First-principles data

r2SCAN+rVV10 predicts that Na2YGaI6 (No. 146) has a n(Y 4d) per atom summed over filled states of 1.8, a n(Ga 4s) per atom summed over filled states of 1.9, a mean energy of the filled gallium 4s states measured from the valence band edge of -3.24 eV, a n(Ga 4p) per atom summed over filled states of 1.1, a n(I 5p) per atom summed over filled states of 5.4 and a mean energy of the filled iodine 5p states measured from the valence band edge of -1.80 eV.

r²SCAN gives KLaFe(CN)6 (No. 163) a n(Fe 3d) per atom summed over filled states of 6.8, a mean energy of the filled iron 3d states measured from the valence band edge of -1.42 eV, a n(C 2p) per atom summed over filled states of 2.4, a mean energy of the filled carbon 2p states measured from the valence band edge of -3.78 eV, a n(N 2p) per atom summed over filled states of 3.7 and a mean energy of the filled nitrogen 2p states measured from the valence band edge of -3.40 eV.

r2SCAN+rVV10 gives SrGa2Te4 (No. 66) a n(Ga 4s) per atom summed over filled states of 1.2, a mean energy of the filled gallium 4s states measured from the valence band edge of -6.56 eV, a n(Ga 4p) per atom summed over filled states of 1.9, a n(Te 5s) per atom summed over filled states of 1.7, a mean energy of the filled tellurium 5s states measured from the valence band edge of -10.46 eV and a n(Te 5p) per atom summed over filled states of 4.5.

r2SCAN+rVV10 gives CsTlSiTeSe2 (No. 12) a n(Te 5s) per atom summed over filled states of 1.8, a mean energy of the filled tellurium 5s states measured from the valence band edge of -10.47 eV, a n(Te 5p) per atom summed over filled states of 4.4, a mean energy of the filled tellurium 5p states measured from the valence band edge of -2.02 eV, a n(Se 4p) per atom summed over filled states of 4.7 and a mean energy of the filled selenium 4p states measured from the valence band edge of -1.76 eV.

r²SCAN predicts that YRhPdGe2 (No. 129) has a n(Ge 4s) per atom summed over filled states of 1.4, a centre of gravity of the occupied Ge 4s states with respect to the Fermi energy of -9.22 eV, a n(Ge 4p) per atom summed over filled states of 2.8 and a centre of gravity of the occupied Ge 4p states with respect to the Fermi energy of -3.71 eV.

r2SCAN+rVV10 gives La6Bi3AsTe2 (No. 12) a n(La 5d) per atom summed over filled states of 2.0, a n(La 4f) per atom summed over filled states of 0.2, a centre of gravity of the occupied La 4f states with respect to the Fermi energy of -1.91 eV, a n(Bi 6s) per atom summed over filled states of 1.6, a centre of gravity of the occupied Bi 6s states with respect to the Fermi energy of -10.74 eV and a n(Bi 6p) per atom summed over filled states of 3.7.

r2SCAN+rVV10 gives C25H27N3O4 (P1) a n(C 2p) per atom summed over filled states of 2.8, a mean energy of the filled carbon 2p states measured from the valence band edge of -4.39 eV, a n(H 1s) per atom summed over filled states of 0.7, a mean energy of the filled hydrogen 1s states measured from the valence band edge of -5.20 eV, a n(O 2p) per atom summed over filled states of 4.5 and a mean energy of the filled oxygen 2p states measured from the valence band edge of -3.39 eV.

r²SCAN predicts that Au3ZnGa (P21/m) has a n(Au 5d) per atom summed over filled states of 9.7, a centre of gravity of the occupied Au 5d states with respect to the Fermi energy of -4.88 eV, a n(Zn 3d) per atom summed over filled states of 10, a centre of gravity of the occupied Zn 3d states with respect to the Fermi energy of -7.71 eV, a n(Ga 4s) per atom summed over filled states of 1.5 and a centre of gravity of the occupied Ga 4s states with respect to the Fermi energy of -6.34 eV.

r2SCAN+rVV10 gives Sn4Bi3 (No. 166) a n(Sn 5s) per atom summed over filled states of 1.6, a centre of gravity of the occupied Sn 5s states with respect to the Fermi energy of -6.77 eV, a n(Sn 5p) per atom summed over filled states of 2.3, a centre of gravity of the occupied Sn 5p states with respect to the Fermi energy of -2.94 eV, a n(Bi 6s) per atom summed over filled states of 1.8 and a centre of gravity of the occupied Bi 6s states with respect to the Fermi energy of -10.87 eV.

r²SCAN predicts that Ba2PdAg2 (No. 12) has a n(Ba 5p) per atom summed over filled states of 6.0, a centre of gravity of the occupied Ba 5p states with respect to the Fermi energy of -14.13 eV, a n(Pd 4d) per atom summed over filled states of 9.7, a centre of gravity of the occupied Pd 4d states with respect to the Fermi energy of -2.38 eV, a n(Ag 4d) per atom summed over filled states of 9.9 and a centre of gravity of the occupied Ag 4d states with respect to the Fermi energy of -4.89 eV.

r²SCAN predicts that AgHfO(PO4) (No. 15) has a n(Ag 4d) per atom summed over filled states of 9.9, a mean energy of the filled silver 4d states measured from the valence band edge of -1.32 eV, a n(Hf 5d) per atom summed over filled states of 1.7, a mean energy of the filled hafnium 5d states measured from the valence band edge of -4.44 eV, a n(P 3p) per atom summed over filled states of 1.0 and a mean energy of the filled phosphorus 3p states measured from the valence band edge of -6.42 eV.

r²SCAN predicts that Hf3TaNi2 (Fmm2) has a n(Hf 5d) per atom summed over filled states of 3.1, a centre of gravity of the occupied Hf 5d states with respect to the Fermi energy of -1.96 eV, a n(Ta 5d) per atom summed over filled states of 4.0, a centre of gravity of the occupied Ta 5d states with respect to the Fermi energy of -1.76 eV, a n(Ni 3d) per atom summed over filled states of 8.8 and a centre of gravity of the occupied Ni 3d states with respect to the Fermi energy of -2.59 eV.

r2SCAN+rVV10 gives SmAuSb2 (P4/nmm) a n(Sm 5d) per atom summed over filled states of 2.4, a centre of gravity of the occupied Sm 5d states with respect to the Fermi energy of -2.79 eV, a n(Au 5d) per atom summed over filled states of 9.7, a centre of gravity of the occupied Au 5d states with respect to the Fermi energy of -4.85 eV, a n(Sb 5s) per atom summed over filled states of 1.6 and a centre of gravity of the occupied Sb 5s states with respect to the Fermi energy of -9.52 eV.

r2SCAN+rVV10 predicts that C15H15CuN2O6P (P-1) has a n(C 2p) per atom summed over filled states of 2.7, a mean energy of the filled carbon 2p states measured from the valence band edge of -5.29 eV, a n(P 3p) per atom summed over filled states of 1.3, a mean energy of the filled phosphorus 3p states measured from the valence band edge of -5.91 eV, a n(O 2p) per atom summed over filled states of 4.9 and a mean energy of the filled oxygen 2p states measured from the valence band edge of -3.59 eV.

r²SCAN gives RbLaW2O8 (No. 12) a n(W 5d) per atom summed over filled states of 3.1, a mean energy of the filled tungsten 5d states measured from the valence band edge of -3.77 eV, a n(O 2p) per atom summed over filled states of 4.8 and a mean energy of the filled oxygen 2p states measured from the valence band edge of -2.02 eV.

r²SCAN predicts that Hf6MnZn5 (No. 71) has a n(Hf 5d) per atom summed over filled states of 3.5, a centre of gravity of the occupied Hf 5d states with respect to the Fermi energy of -2.00 eV, a n(Mn 3d) per atom summed over filled states of 6.0, a centre of gravity of the occupied Mn 3d states with respect to the Fermi energy of -1.43 eV, a n(Zn 3d) per atom summed over filled states of 9.9 and a centre of gravity of the occupied Zn 3d states with respect to the Fermi energy of -7.38 eV.

r2SCAN+U gives ErCu3Fe4O12 (No. 204) a n(O 2p) per atom summed over filled states of 5.1 and a mean energy of the filled oxygen 2p states measured from the valence band edge of -3.07 eV.

r2SCAN+U gives LiTl4Ni4O12 (No. 1) a n(O 2p) per atom summed over filled states of 5.0 and a mean energy of the filled oxygen 2p states measured from the valence band edge of -2.83 eV.

r2SCAN+rVV10 gives W2Te3Se (No. 187) a n(Se 4p) per atom summed over filled states of 4.3 and a mean energy of the filled selenium 4p states measured from the valence band edge of -4.06 eV.

r²SCAN predicts that Fe2CoRuP2 (No. 26) has a n(Fe 3d) per atom summed over filled states of 6.9, a centre of gravity of the occupied Fe 3d states with respect to the Fermi energy of -2.66 eV, a n(Co 3d) per atom summed over filled states of 7.9, a centre of gravity of the occupied Co 3d states with respect to the Fermi energy of -2.44 eV, a n(Ru 4d) per atom summed over filled states of 7.3 and a centre of gravity of the occupied Ru 4d states with respect to the Fermi energy of -3.06 eV.

r²SCAN gives ZrTaMo (Imma) a n(Zr 4d) per atom summed over filled states of 2.9, a centre of gravity of the occupied Zr 4d states with respect to the Fermi energy of -1.25 eV, a n(Ta 5d) per atom summed over filled states of 4.0, a centre of gravity of the occupied Ta 5d states with respect to the Fermi energy of -1.66 eV, a n(Mo 4d) per atom summed over filled states of 5.4 and a centre of gravity of the occupied Mo 4d states with respect to the Fermi energy of -1.82 eV.

r²SCAN predicts that Sc4Ru5Ga (P4/mmm) has a n(Ga 4p) per atom summed over filled states of 2.1 and a centre of gravity of the occupied Ga 4p states with respect to the Fermi energy of -3.32 eV.

r²SCAN predicts that PdCu2 (No. 139) has a n(Pd 4d) per atom summed over filled states of 9.5, a centre of gravity of the occupied Pd 4d states with respect to the Fermi energy of -2.79 eV, a n(Cu 3d) per atom summed over filled states of 9.8 and a centre of gravity of the occupied Cu 3d states with respect to the Fermi energy of -2.53 eV.

r²SCAN gives YZrGa (No. 129) a n(Y 4d) per atom summed over filled states of 1.9, a centre of gravity of the occupied Y 4d states with respect to the Fermi energy of -1.38 eV, a n(Zr 4d) per atom summed over filled states of 3.1, a centre of gravity of the occupied Zr 4d states with respect to the Fermi energy of -1.24 eV, a n(Ga 4s) per atom summed over filled states of 1.2 and a centre of gravity of the occupied Ga 4s states with respect to the Fermi energy of -6.20 eV.